Calculated properties

orthorhombic cesium lead bromide (010) on cubic gallium arsenide (110) by r2SCAN+rVV10 with HSE06 band edges → valence band offset ΔEv (positive if lower in the substrate) -0.749 eV, conduction band offset ΔEc (positive if lower in the substrate) -0.388 eV
trigonal praseodymium oxysulfide (0001) on cubic indium phosphide (111)B by r2SCAN+rVV10 with HSE06 band edges (remark: 4f levels left out) → valence band offset ΔEv (positive if lower in the substrate) -0.635 eV, conduction band offset ΔEc (positive if lower in the substrate) 1.86 eV
cubic cesium fluoride (110) on orthorhombic potassium cuprate(III) (110), fit 3 by r2SCAN+rVV10 with HSE06 band edges → valence band offset ΔEv (positive if lower in the substrate) -1.79 eV, conduction band offset ΔEc (positive if lower in the substrate) 2.61 eV
t-ZrO2(101) on cubic boron phosphide (111)B, fit 2 by r2SCAN+rVV10 with HSE06 band edges → valence band offset ΔEv (positive if lower in the substrate) -3.62 eV, conduction band offset ΔEc (positive if lower in the substrate) 0.125 eV
tetragonal HgCdTe2(001) [zincblende (100)] on tetragonal Ba2ZnN2(101), fit 2 by r2SCAN+rVV10 with HSE06 band edges → valence band offset ΔEv (positive if lower in the substrate) 0.250 eV, conduction band offset ΔEc (positive if lower in the substrate) -0.501 eV
cubic gallium arsenide (110) on hexagonal Al5C3N(0001) by r2SCAN+rVV10 with HSE06 band edges → valence band offset ΔEv (positive if lower in the substrate) 0.192 eV, conduction band offset ΔEc (positive if lower in the substrate) -0.803 eV
orthorhombic antimony selenide (101) on cubic gallium phosphide (110), fit 2 by r2SCAN+rVV10 with HSE06 band edges → valence band offset ΔEv (positive if lower in the substrate) -0.469 eV, conduction band offset ΔEc (positive if lower in the substrate) -1.34 eV
tetragonal barium orthostannate (001) on hexagonal cadmium sulfide (10-10) by r2SCAN+rVV10 with HSE06 band edges → valence band offset ΔEv (positive if lower in the substrate) -0.771 eV, conduction band offset ΔEc (positive if lower in the substrate) 1.46 eV